DFT results

Task: estimate the PET-MAD-S 1.6 (machine-learned potential) result for ordered NaCdAs0.5P0.5 in #115.
Answer: compression modulus 46 GPa

Q: What does PET-OMat-S (machine-learned potential) give for ZrAu2Al in #194?
A: The compression modulus is 133 GPa.

Q: What does PET-OMat-S (machine-learned potential) give for RbSc5Te7Se in #8?
A: The compression modulus is 30 GPa.

Q: What does EAM (force field) give for FeCo5Pd2 in #156?
A: The compression modulus is 172 GPa.

Q: What does r2SCAN give for CuSi2P3 in #8?
A: The compression modulus is 106 GPa.

Task: estimate the PET-MAD-S 1.6 (machine-learned potential) result for Li2MgZrSeS3 in #6.
Answer: compression modulus 52 GPa

Task: estimate the r2SCAN result for Rb3Ag3As2 in R-3m.
Answer: compression modulus 24 GPa

Q: What does r2SCAN give for CuCdGaS3 in Cm?
A: The compression modulus is 73 GPa.

Q: What does PBEsol give for Al5AsTe4 in Immm?
A: The compression modulus is 64 GPa.

Q: What does PBEsol give for InAu7Ge2 in #139?
A: The compression modulus is 119 GPa.

Task: estimate the SevenNet-0 (machine-learned potential) result for SrNa2SeS in #12.
Answer: compression modulus 32 GPa

Q: What does PBEsol give for Ti4GaGeN2 in #187?
A: The compression modulus is 178 GPa.